Q: What does r2SCAN+rVV10 give for Pb$_2$SSe$_2$Sn$_2$Te [Amm2]?
A: The enthalpy of formation is -0.52 eV atom⁻¹.